First-principles data

interstitially dissolved S in the subsurface region of Ti5Si3(0001) terminated by Si and Ti, 2.1 S nm⁻², minimum-energy site for 2.15 Å ≤ depth ≤ 4.3 Å
functional: BEEF-vdW on rescaled rev-vdW-DF2 geometries
remark: the same calculation in rev-vdW-DF2 missed its lab check on pure metals
absorption energy E_abs (S from gaseous H2S minus H2, negative values exothermic): -2.73 eV
energy with respect to surface-adsorbed S: 0.27 eV

C at a subsurface interstitial site of Al-terminated Al3Ta(110), 1.4 C nm⁻², minimum-energy site for 2.15 Å ≤ depth ≤ 5 Å
functional: r2SCAN+rVV10 on rescaled rev-vdW-DF2 geometries
remark: the same calculation in rev-vdW-DF2 missed its lab check on pure metals
E_abs (C reference: CH4(g) − 2 H2(g), exothermic if < 0): 2.59 eV
energy with respect to surface-adsorbed C: -0.35 eV

interstitial boron beneath the stepped Ru(10-15) surface, 1.0 B nm⁻², minimum-energy site for 2.15 Å ≤ depth ≤ 4.3 Å
functional: BEEF-vdW on rescaled rev-vdW-DF2 geometries
remark: the same calculation in rev-vdW-DF2 missed its lab check on pure metals
absorption energy of B relative to BH3(g) − 3/2 H2(g) (negative = exothermic): -0.06 eV
energy with respect to surface-adsorbed B: 1.53 eV

S at a subsurface interstitial site of Sc-terminated ScSi(010), axes c < a < b, 1.7 S atoms/nm², most stable site 2.15–4.3 Å below the surface
functional: rev-vdW-DF2
remark: this method missed its lab check on pure metals; metastable, as a structure with a displaced host atom lies over 1 eV lower
absorption energy E_abs (S from gaseous H2S minus H2, negative values exothermic): 0.29 eV
energy with respect to surface-adsorbed S: 2.56 eV

S at a subsurface interstitial site of Si-terminated ZrSi2(021), axis convention c < a < b, Γ_S = 1.6 nm⁻², preferred site 0–2.58 Å deep
functional: rev-vdW-DF2
remark: this method missed its lab check on pure metals; metastable, as a structure with a displaced host atom lies over 1 eV lower
absorption energy E_abs (S from gaseous H2S minus H2, negative values exothermic): 2.30 eV
energy with respect to surface-adsorbed S: 4.48 eV

subsurface S interstitial at the Si-terminated (112) surface of tetragonal WSi2, areal sulfur concentration 1.2 nm⁻², lowest-energy configuration with the atom in the first 2.15 Å below the surface
functional: BEEF-vdW on rescaled rev-vdW-DF2 geometries
remark: the same calculation in rev-vdW-DF2 missed its lab check on pure metals; metastable, as a structure with a displaced host atom lies over 1 eV lower
absorption energy E_abs (S from gaseous H2S minus H2, negative values exothermic): 4.16 eV
energy with respect to surface-adsorbed S: 5.41 eV

Cu(111) with subsurface interstitial H, 2.0 H nm⁻², minimum-energy site for 2.15 Å ≤ depth ≤ 4.3 Å
functional: RPBE on rescaled rev-vdW-DF2 geometries
dissociative absorption energy of gaseous H2 per H atom (negative for exothermic uptake): 0.60 eV

O at a subsurface interstitial site of Al-terminated NiAl(100), 1.5 O nm⁻², minimum-energy site for 2.15 Å ≤ depth ≤ 4.3 Å
functional: r2SCAN+rVV10 on rescaled rev-vdW-DF2 geometries
remark: the same calculation in rev-vdW-DF2 missed its lab check on pure metals; the clean slab may be magnetic
absorption energy E_abs (O from gaseous H2O minus H2, negative values exothermic): 1.46 eV

subsurface interstitial O under the Rh(100) surface, 1.7 O atoms/nm², most stable site 2.15 to 4.3 Å deep
functional: rev-vdW-DF2
remark: this method missed its lab check on pure metals
absorption energy E_abs (O from gaseous H2O minus H2, negative values exothermic): 3.47 eV
energy with respect to surface-adsorbed O: 3.28 eV

C at a subsurface interstitial site of Al-terminated Al3Ti(110), areal carbon concentration 1.4 nm⁻², lowest-energy configuration with the atom in the first 2.15 Å below the surface
functional: RPBE on rescaled rev-vdW-DF2 geometries
remark: the same calculation in rev-vdW-DF2 missed its lab check on pure metals
E_abs (C reference: CH4(g) − 2 H2(g), exothermic if < 0): 1.59 eV
energy with respect to surface-adsorbed C: -0.96 eV

P at a subsurface interstitial site of Si-terminated IrSi(011), lattice parameters ordered b < a < c, 1.3 atoms nm⁻² P, minimum-energy site 2.15–4.3 Å into the slab
functional: RPBE on rescaled rev-vdW-DF2 geometries
remark: the same calculation in rev-vdW-DF2 missed its lab check on pure metals; a whole plane shifted sideways, so it may depend on the slab's size
absorption energy of P relative to PH3(g) − 3/2 H2(g) (negative = exothermic): 2.19 eV
energy with respect to surface-adsorbed P: 2.66 eV

interstitial H in the subsurface of Al-terminated θ-CuAl2(001), 1.4 H nm⁻², minimum-energy site for 2.15 Å ≤ depth ≤ 5 Å
functional: r2SCAN+rVV10 on rescaled rev-vdW-DF2 geometries
remark: the same calculation in rev-vdW-DF2 missed its lab check on pure metals
dissociative absorption energy of gaseous H2 per H atom (negative for exothermic uptake): 0.45 eV
energy with respect to surface-adsorbed H: 0.49 eV